In experiments on Tc (hcp, P63/mmc), the bulk modulus is 281 GPa (polycrystal, 298 K). When fcc technetium is calculated with DFT-PBE, the bulk elastic modulus is 303 GPa.

When CuAgAl2S4 [I-4] is calculated with DFT-PBEsol, the bulk elastic modulus is 83 GPa.

When NiOsAl2 [P4/mmm] is calculated with PET-OMAD-S (machine-learned potential), the bulk elastic modulus is 197 GPa.

We ran DFT (LDA) on ordered Cd0.5Zn0.5S0.5Se0.5 [P3m1] and found that its bulk elastic modulus is 67 GPa.

We ran DFT-PBEsol on ε-hafnium dihydride [I4/mmm] and found that its bulk elastic modulus is 158 GPa.

We ran PET-OMAD-S (machine-learned potential) on A15 Ta3Sb and found that its bulk elastic modulus is 188 GPa.

We ran DFT-PBEsol on ordered Mg0.5Zn0.5O [P4/mmm] (shear strain of +4.5% between the [001] and [100] directions) and found that its bulk elastic modulus is 174 GPa.

In experiments on Mg (P63/mmc), the bulk modulus is 36.9 GPa (extrapolated to 0 K). When hcp Mg [P63/mmc] is calculated with DFT-PBE, the bulk elastic modulus is 36 GPa.

We ran SevenNet-0 (machine-learned potential) on CuIr [P-3m1] and found that its bulk elastic modulus is 223 GPa.

We ran DFT-PBEsol on GaAlP2 [P-4m2] (+1% biaxial strain in the (001) plane) and found that its bulk elastic modulus is 83 GPa.

We ran DFT-PBEsol on KRh2P2 [I4/mmm] and found that its bulk elastic modulus is 60 GPa.

We ran MACE-MPA-0 (machine-learned potential) on InBP2 [R-3m] and found that its bulk elastic modulus is 67 GPa.